First-principles data

compound, space group, system, method, remark, result
CO2 phase III, -, -, LDA, -, directional harmonic mean hole mass ⟨1/m_h*⟩⁻¹ 2.349 m₀
trigonal SnPtS4, "P3m1, #156", "biaxial ε_∥ = -2%, (0001) plane", r2SCAN+rVV10, -, atomic volume 20.8 A^3/atom
VMo8, I4/mmm, -, HSE03, -, mean density of states in a window of roughly ±0.2 eV centred on E_F 0.442 states/eV per atom
monoclinic FrAgSnCl2F4, "C2, #5", "biaxial ε_∥ = -0.8%, (001) plane", PET-MAD-S 1.6 (machine-learned potential), -, atomic volume 25.1 A^3/atom
Cu3Ti-type Cu3Sn, -, -2.4% axial strain in the [010] direction, r2SCAN, -, longest Cu bond length in the first coordination shell 2.984 angstrom; average Poisson strain 0.907 %
cubic NbCu7, "Fm-3m, #225", -, PET-OMat-S (machine-learned potential), -, ΔH_f 0.23 eV per atom
CaInVF6, P312, -, HSE06, -, highest spin magnetic moment among all atomic sites 1.867 μB
tetragonal SmRuGe, "P4/nmm, #129", -, PET-OMat-S (machine-learned potential), -, ΔH_f -0.68 eV per atom
cubic Mg2Ni, "Fm-3m, #225", -, r2SCAN, without LO-TO splitting, highest optical phonon frequency at Γ 276 cm⁻¹
monoclinic GdNbS4, "C2/c, #15", -, SevenNet-l3i5 (machine-learned potential), -, lowest optical-branch frequency at the BZ center (negative for an imaginary mode) 64.11 cm⁻¹
Li2BeSiTe4, P1, "+4.5% biaxial strain in the (001) plane, other dimensions held", HSE06, doubtful, directional harmonic mean hole mass ⟨1/m_h*⟩⁻¹ 0.668 m₀
orthorhombic PbCd3SeTe3, "Pmm2, #25", "biaxial ε_∥ = +1%, (001) plane", B3LYP, -, calculated bandgap 2.08 eV
monoclinic Tl2PbBr4, "C2/m, #12", -, r2SCAN, -, directional harmonic mean hole mass ⟨1/m_h*⟩⁻¹ 0.474 m₀
ThSnTe3, P21/m, -, LDA, -, calculated min. direct gap 0.628 eV
monoclinic YScTe4, "C2/m, #12", -, r2SCAN, -, mean density of states in a window of roughly ±0.4 eV centred on E_F 0.343 states/eV per atom; energy per atom referenced to the C2/c atomic arrangement -0.305 meV per atom
hexagonal V4PbC2As, "P-6m2, #187", -, PBEsol, -, ΔH_f -0.44 eV per atom
tetragonal Co4Ga, "I4/m, #87", "biaxial ε_∥ = -3.6%, (001) plane", optB88-vdW+SOC, -, mean density of states in a window of roughly ±0.2 eV centred on E_F 1.364 states/eV per atom; highest spin magnetic moment among all atomic sites 1.237 μB; largest absolute orbital contribution to an atom's magnetic moment 0.065 μB
orthorhombic CdMg4S3Te2, "Imm2, #44", -, PBEsol, -, bulk modulus K 48 GPa
rhombohedral YGaB2O6, "R-3, #148", -, r2SCAN, -, atomic volume 10.2 A^3/atom
monoclinic Sr3MoO6, "C2/m, #12", at a pressure of 20 GPa, HSE06, -, calculated min. direct gap 4.182 eV; median optical transition energy 10.17 eV
hexagonal CaAg2, "P6/mmm, #191", -, PET-OMat-S (machine-learned potential), -, bulk modulus K 40 GPa
tetragonal Bi4Zr3O12, "I4/mmm, #139", -, r2SCAN+D3(BJ), -, electron effective mass m* 0.37 m₀
V6TeSe, P3, at 6 GPa, r2SCAN, -, unit-cell edge length a 6.721 angstrom; length of lattice vector c 8.226 angstrom; ρ 7.930 g/cm3; mean distance to the closest neighbouring atom 2.432 angstrom; minimum first-shell distance around V 2.348 angstrom; longest V bond length in the first coordination shell 3.034 angstrom
monoclinic Pt2S3Te, "C2/m, #12", -, LDA, doubtful: it includes the strain energy of another functional's geometry, energy per atom referenced to the Pm atomic arrangement 0.708 meV per atom